With DFT-PBE, we obtain for Fe3 Ni1 Pd1 Pt1 (space group Amm2) a magnetization M of 1.66 μ_B/atom.
Calculations on Cr3 O8 Si1 (space group Pmmm) with MS2 yield a magnetization M of 0.50 μ_B/atom.
With DFT-PBEsol, we obtain for CrZn2Te3 (space group Imm2) (at 1.5 GPa) a magnetization M of 0.67 μ_B/atom.
Calculations on Cr2 O7 Si1 Zn2 (space group P-42_1m) with PBE+U yield a magnetization M of 0.00 μ_B/atom.
Calculations on a free-standing 2D crystal of S2 Se2 Sn1 V1 with DFT-PBE yield a magnetization M of 0.12 μ_B/atom.
When BiFeO3 (perovskite) is measured, the saturation moment per atom is 0.01 μB (in a saturating field, 5 K, weak ferromagnetism of canted antiferromagnet, epitaxial film, SQUID magnetometry). With PW91, we obtain for BiFeO3 (space group R3c) (remark: not the ground state) a magnetization M of 0.58 μ_B/atom.
With DFT-PBE, we obtain for ZnNi2O4 spinel (ferromagnetic configuration) a magnetization M of 0.29 μ_B/atom.
Calculations on Fe1 Na2 O3 (space group Cmc2_1) with revTPSS yield a magnetization M of 0.00 μ_B/atom.
With DFT (LDA), we obtain for a sheet of CrSbS3 (-1.2% biaxial strain in its plane) a magnetization M of 0.57 μ_B/atom.
With HSE03, we obtain for TiVO4 (space group Imm2) a magnetization M of 0.17 μ_B/atom.
Calculations on Ba3 Cr1 O6 Pd1 (space group C2/c) with DFT-r2SCAN yield a magnetization M of 0.00 μ_B/atom.
Calculations on Co1 Mn1 Ni9 Pt1 (space group P4mm) with DFT-PBEsol yield a magnetization M of 0.90 μ_B/atom.
With DFT-PBEsol, we obtain for Ga1 In2 Tb1 (space group Fm-3m) a magnetization M of 1.44 μ_B/atom.
Calculations on Cr2 Cs2 F9 K1 (space group P6_3/mmc) with DFT-r2SCAN yield a magnetization M of 0.00 μ_B/atom.
Calculations on Fe1 Ni1 Pt1 (space group P3m1) with DFT-PBE yield a magnetization M of 1.26 μ_B/atom.
With PBE+U, we obtain for Gd1 Tl1 Zn1 (space group P6_3/mmc) (ε_biax = -0.8% in the (0001) plane) a magnetization M of 2.48 μ_B/atom.
Calculations on Ce1 F6 Tl3 (space group Fm-3m) (2 GPa) with DFT-HSE06 yield a magnetization M of 0.10 μ_B/atom.
Calculations on C2 Cr3 Fe3 Ni2 (space group P-4m2) (uniaxial [110] strain of +1.6%) with DFT (LDA) yield a magnetization M of 0.51 μ_B/atom.
Calculations on double perovskite barium nickel tungstate with DFT-r2SCAN yield a magnetization M of 0.19 μ_B/atom.
With DFT-PBEsol, we obtain for Re1 S3 Se1 Ta1 (space group P3m1) a magnetization M of 0.02 μ_B/atom.
Calculations on LaMn2Ag3 (space group P6/mmm) (on the lattice of LaMn2Ni3) with WC yield a magnetization M of 0.99 μ_B/atom.
Calculations on a free-standing 2D crystal of Se2 Te1 V2 with DFT-PBEsol yield a magnetization M of 0.48 μ_B/atom.
With WC, we obtain for C1 Co2 Fe1 Sn1 (space group P4/mmm) (ε_biax = +0.75% in the (001) plane) a magnetization M of 0.38 μ_B/atom.
Calculations on Ba2 Cl4 Cu1 I2 (space group I4/mmm) with DFT-PBEsol yield a magnetization M of 0.01 μ_B/atom.